According to LDA on r²SCAN+rVV10 geometries, a free-standing (001) film of 12 cation layers cut from polar orthorhombic (Pca21) ZrO2 (polar axis c, 1×2 cell, with 1 × (O²⁻ added on the positive face and O²⁻ taken off on the negative face) per 53 Å² cell) (remark: not checked against measurements) has a surface energy σ (mean of both faces) of 2.1 J/m², an excess energy over the monoclinic bulk crystal (space group P21/c) of 325.7 meV per cation, a parent-crystal ΔE vs. bulk monoclinic (P21/c) of 40.1 meV per cation and a ΔE_vac (P+ surface minus P− surface) of -0.29 eV.

According to r²SCAN+rVV10, the reaction SiH2(g) + CH3* → CH2(SiH3)* (insertion in a surface bond) at a surface C atom at a step's edge on otherwise H-covered 4H-SiC(0001) with bilayer steps (a neighbouring C bears H, 2.62 nm² cell) (remark: not checked against measurements; a structure isn't fully relaxed) has a ΔE_TS with reactants at infinite separation as reference of 0.27 eV.

At the HSE06 on r²SCAN geometries level, a Zn atom (bonded to 4 O; 3.13 Å from the defect) at interstitial H (charge -1; as a hydroxyl; nearest metals Zn at 2.3 Å, Zn at 2.6 Å, Zn at 2.6 Å, Zn at 2.6 Å and Zn at 2.7 Å) in amorphous InZnO_x (In/Zn = 1/2) (remark: such values missed their lab check; a learned potential made the glass; it may ionize in a larger cell; metals trap two of the electrons, and in HSE06 such forms are almost never as stable as charge +1) shows a ⁶⁷Zn C_Q of 27.9 MHz.

According to PBEsol ΔSCF on r²SCAN+rVV10 geometries, a C atom (in C7H7O; bonded to 3 C) of reacted benzaldehyde (turned into C7H7O (with H from the slab, on Si)) on hydrogen-passivated Si0.5Ge0.5(100)-2×1 surface (one H on each dimer atom) (adsorbed at a surface density of 0.82 × 10¹⁴ per cm²) (remark: its lab check passed, but had no case like this; one random arrangement of the alloy; other products may be lower) has a C 1s core-level binding energy (CLBE, from the surface's pre-adsorption vacuum level, aligned to one measured peak) of 289.46 eV.

According to RPBE//rev-vdW-DF2, the reaction Ta(N(CH3)2)2(NH)* + H* → Ta(N(CH3)2)(NH)* + HN(CH3)2* on N-terminated ε-TaN(10-11) (remark: this method puts whole depositions too far uphill) has a ΔE_r (each adsorbed species calculated separately) of 1.18 eV.

At the harmonic transition-state theory on r²SCAN+rVV10//rev-vdW-DF2 level, CH3CHC* → CH2CHC* + H* on C49 TiSi2(021) (Si-terminated, a < c < b setting) (remark: the same calculation in rev-vdW-DF2 missed its lab check on barriers) shows a log10 of the forward rate coefficient in s⁻¹ at 200 °C of 4.3, a log10 of the forward rate coefficient in s⁻¹ at 300 °C of 5.8, a log10 of the forward rate coefficient in s⁻¹ at 400 °C of 6.9 and a log10 of the backward rate constant in site⁻¹ s⁻¹ at 300 °C and unit coverages of 3.6.

According to binary-encounter-Bethe (BEB) theory on Hartree-Fock orbitals with an ωB97M-V threshold, gaseous MgCl(NEt2) (name: chloro(diethylamido)magnesium) (remark: not checked against measurements) has a total ionization cross section at an incident electron energy of 50 eV of 17.8 Å², a total ionization cross section at an incident electron energy of 70 eV of 18.7 Å², a total ionization cross section at an incident electron energy of 100 eV of 18.0 Å², a total ionization cross section at an incident electron energy of 200 eV of 14.1 Å², a total ionization cross section at an incident electron energy of 500 eV of 8.14 Å² and a total ionization cross section at an incident electron energy of 1000 eV of 4.90 Å².

According to LAK on r²SCAN geometries, an O atom (bonded to 1 Ga and 3 Zn; 2.97 Å from the defect) at interstitial H (charge +1; as a hydroxyl; nearest metals Zn at 2.4 Å, In at 2.6 Å, Zn at 2.6 Å, Zn at 2.8 Å and In at 2.9 Å) in low-density amorphous InGaZnO4 (5.24 g/cm³) (remark: such values missed their lab check; a learned potential made the glass; the sign means little, as η is near 1) has a nuclear quadrupole coupling constant C_Q of ¹⁷O of -2.36 MHz.

According to RPBE + transition-state theory with a kT/h prefactor, a •N=Si2 center near the Si3N4 interface with polar Al0.25Ga0.75N surfaces (3.3 Å into the amorphous Si3N4 from interface 1, the metal face, (0001), of Al0.25Ga0.75N against Si3N4, total charge 0, reaction: N• + H2 → N-H + H) (remark: one path at one site in one model; not checked against measurements) has a common logarithm of the zero-point-corrected back-reaction rate in s⁻¹ at 125 °C of 7.8 and a common logarithm of the zero-point-corrected back-reaction rate in s⁻¹ at 400 °C of 10.1.

At the HSE06 level, LuAuGe (space group P63mc) (r2SCAN structure) shows a product of bulk resistivity and electron mean free path for current along a, with constant mean free path of 113 ×10⁻¹⁶ Ω m², a ρ₀λ product along c (constant mean free path approximation) of 238 ×10⁻¹⁶ Ω m² and a ρ_0λ from the directionally averaged conductivity in the constant-mean-free-path approximation of 137 ×10⁻¹⁶ Ω m².

At the DD-RSH-CAM level, Cr at the Sn position (CrSn) in alpha-SnO shows a d_NN(Cr–O) at q = 0 of 2.00 angstrom and a Δr(Cr) from the lattice site, q = 0 of 0.73 angstrom.

At the r²SCAN+rVV10 level, a free-standing (110) film of 10 cation layers cut from rock salt (Fm-3m) MgO (in-plane lattice relaxed, with areas as cut, bare) (remark: not checked against measurements; the k-mesh can miss a band edge) shows a bulk-referenced electron affinity (average of the two surfaces) of 0.04 eV.

According to B3LYP-D4/C-PCM with no outer waters, aqueous [WO2F2(H2O)2] (distorted octahedral, singlet) has a W-F distance of 1.913 angstrom, a length of the terminal W–oxo bond of 1.725 angstrom, a shortest W–OH2 bond length of 2.291 angstrom and a length of the longest tungsten–water bond of 2.327 angstrom.

At the PBEsol level, a rutile (100) TiO2/ZrO2 SL (layer thicknesses of 1 and 3 cation planes, stress-free P2 structure) (remark: not checked against measurements) shows a min. optical phonon freq. at Γ (24 atoms/cell, no NAC) of 81 cm^-1 and a frequency of the highest zone-center optical mode (24 atoms per cell, no LO/TO splitting) of 792 cm^-1.

According to optB86b-vdW on r²SCAN geometries, dissolved Na in WSi2 (space group I4/mmm) (rich limits set by the pure elements or spontaneous vacancies, ignoring other compounds) (remark: the same calculation in r2SCAN missed its lab check; may not be converged with the cell's size; this route is in doubt) has an activation energy for Si-vacancy-mediated diffusion at equilibrium under W-rich conditions, referenced to the most stable site of 2.40 eV and an activation energy for Si-vacancy-mediated diffusion at equilibrium under Si-rich conditions, referenced to the most stable site of 3.01 eV.

According to r²SCAN-D4//ωB97X-D3(BJ), the reaction WH2F(g) → WHF(g) + H(g) (remark: not checked against measurements) has a BDE at 0 K of 3.02 eV.

At the harmonic transition-state theory on rev-vdW-DF2 level, H atom transfer from adsorbed CH3C(CH)NH2 to the Si-terminated CoSi2(111) surface, leaving CH3C(CH)NH* (remark: this method missed its lab check on barriers) shows a log10 of the forward rate coefficient in s⁻¹ at 200 °C of 5.5, a log10 of the forward rate coefficient in s⁻¹ at 300 °C of 6.7, a log10 of the forward rate coefficient in s⁻¹ at 400 °C of 7.5 and a log10 of the backward rate constant in site⁻¹ s⁻¹ at 300 °C and unit coverages of 1.1.

At the ωB97M-V//ωB97X-D3(BJ) level, the gas-phase dissociation Nb(SH)2⁺ → Nb(SH)⁺ + SH (remark: not checked against measurements) shows an energy of dissociation at 0 K of 3.25 eV.

At the r²SCAN ΔSCF on r²SCAN+rVV10 geometries level, a Ti atom (in Cl2Ti; bonded to 2 Cl, and to 4 Ru of the surface) of the adsorbed product of the step TiCl3* → TiCl2* + Cl* (earlier: TiCl4 dissociates at its bond to Cl) on uncovered (0001) face of ruthenium (adsorbed at a surface density of 0.99 × 10¹⁴ per cm²) (remark: its lab check passed, but had no case like this; its calibration, in a metal, may not carry over; the product may have lower forms; less sure for a transition metal in a compound) shows a Ti 2p3/2 binding energy (referenced to the Fermi level, calibrated to one measured line) of 454.26 eV.

According to LAK, Hf5Rh2In4 (space group Pbam) (r²SCAN geometry, c < a < b setting) has a product of bulk resistivity and electron mean free path for current along a, with constant mean free path of 71.9 ×10⁻¹⁶ Ω m², a ρ₀λ product along b (constant mean free path approximation) of 203 ×10⁻¹⁶ Ω m², a ρ₀λ product along c (constant mean free path approximation) of 15.2 ×10⁻¹⁶ Ω m² and a ρ_0λ from the directionally averaged conductivity in the constant-mean-free-path approximation of 35.4 ×10⁻¹⁶ Ω m².

According to r²SCAN, interstitial C paired with Ag substituting for Cu in Cu (space group Fm-3m) (108-atom host supercell) has an Ag–C distance in the lowest-energy configuration found of 3.06 angstrom.

At the r²SCAN+rVV10 on rescaled PBEsol geometries level, atomic hydrogen adsorbed on the (110) surface of Mo (space group Im-3m) (surface: vicinal (5 4 -1) (no reconstruction), step-edge direction: [1-11], terrace width: 11.5 Å, coverage: 1 H per 8.1 Å of step, adsorption site: step, coordination: 2 Mo (step edge) + 1 Mo (step foot)) (remark: not checked against measurements) shows a ΔE vs. lowest-energy terrace site of 0.06 eV.

At the r²SCAN-D4//ωB97X-D3(BJ) level, the gas-phase dissociative ionization e⁻ + ZrF2(NMe2)2 → ZrF(NMe2)2 + F⁺ + 2 e⁻ (remark: not checked against measurements) shows an E_th (thermochemical, 0 K) of 24.17 eV.

According to r²SCAN+rVV10, the etch step (*NH)2(*O)SiF + HCl(g) → (*NH)2SiClF + *OH (HCl breaking the Si-O back bond; NH in place of two of the site's O neighbours) on SiO2(101) surface in the α-cristobalite phase with a silanol number of 4.9 OH/nm² (single silanols) (A_cell = 1.63 nm²) has a shift in the cell's outward dipole moment in the adsorbed-product state, referenced to the surface before the step of -0.32 e Å.

According to RPBE on r²SCAN geometries, an extra Sn atom in amorphous Ta36Si14N50 (relaxed from the largest voids, mean over sites) (remark: the same calculation in r2SCAN missed its lab check; a learned potential made the glass; other atoms move most in some hops; the glass settled further at some sites; single hops understate the barrier to diffusion) has a minimum single-hop barrier of 2.20 eV and a solution energy at the transition state of the lowest-barrier hop (bulk Sn reference) of 4.16 eV.

At the rev-vdW-DF2//r²SCAN+rVV10 level, the reaction [C2H5S]* + Hf(NMe2)4 → NMe2* + [C2H5S]Hf(NMe2)3 (Hf(NMe2)4 = tetrakis(dimethylamido)hafnium) at a full inhibitor layer of diethyl sulfide (bound by Et2S → C2H5S* + C2H5*; 2.7 per nm²), less one molecule per cell, on clean (110) facet of W (in-plane cell area 1.48 nm²) (remark: not checked against measurements) shows an E(adsorbed products) − E(separated reactants) of 0.17 eV and a ΔE_r for non-interacting reactants going to non-interacting products of 0.90 eV.

At the a collision-limit estimate on ωB97M(2)//PBE0-D3(BJ) with Lindemann falloff level, the gas-phase reaction NbI4 → NbI3 + I (remark: not checked against measurements) shows a log10(k_max / s⁻¹) at 300 °C in 100 Pa N2, with k_max an upper bound on the rate constant of -9.5.

According to r²SCAN, a Si dangling bond (three C back-bonds) near the nitrided SiO2/4H-SiC(0001) and (000-1) interfaces (0.7 Å into the 4H-SiC from interface 1, the Si face, (0001), of 4H-SiC against nitrided SiO2, total charge 0, reaction: Si• + H2O → Si-OH + H) (remark: one path at one site in one model; the bonds that change differ from those named; not checked against measurements) has an E_IS − E(DB⁰) − E(H2O, gas) of -0.21 eV, an energy of the transition state with respect to the neutral dangling bond plus free H2O of 0.61 eV and a final-state energy on the reaction path, measured from the unreacted neutral dangling bond and isolated H2O of -0.20 eV.

At the r²SCAN with half a core hole level, the mean spectrum of 8 random O atoms in non-crystalline In–Ga–Zn oxide with [In]:[Ga]:[Zn] = 4:2:3 (no defects, quench #4, broadening = 1 eV, energy calibrated to expt. ZnO peak) (remark: such values missed their lab check; a learned potential made the glass) shows an O K-edge XANES onset energy at σ = 0.25 Mb of 531.63 eV, a center of gravity of the O K-edge absorption from 528 to 548 eV of 538.84 eV and a photon energy at the only peak of the oxygen K-edge X-ray absorption spectrum of 537.6 eV.

According to PBEsol, SrTiO3 with the perovskite structure ((001) film at +1% biaxial strain, space group Ima2, pseudocubic axes a ≤ b, single domain at 0 K and fixed strain) (remark: the same calculation in r2SCAN+rVV10 missed its lab check; the cell is polar, so this may be a frozen ferroelectric's response; omits the quantum motion that keeps real SrTiO3 non-polar) has an out-of-plane ε_r between E = −1 and +1 MV/cm of 160, a field-induced polarization perpendicular to the film at 1 MV/cm of 14.06 μC cm⁻² and a volumetric energy storage density (ESD) at 1 MV/cm applied across the film thickness of 5.81 J/cm³.

According to r²SCAN+rVV10, the reaction O-H* + Hf(MeCp)2Me2 → O-Hf(MeCp)Me2* + MeCpH (Hf(MeCp)2Me2 = dimethylbis(methylcyclopentadienyl)hafnium) on amorphous HfO2 with 6.7 OH per 100 Å² of surface (in-plane cell area 1.19 nm²) (remark: one patch of a glass that a learned potential made) has a Hf–O bond length of the newly formed bond in the product of 1.91 angstrom.

At the HSE06 level, LiC6 (space group P6/mmm) (remark: not checked against measurements) shows a total Fermi surface area, summed over both spins of 24.0 Å⁻², an average Fermi velocity of 9.98 ×10⁵ m/s and a N(E_F) of 0.136 states/(eV atom).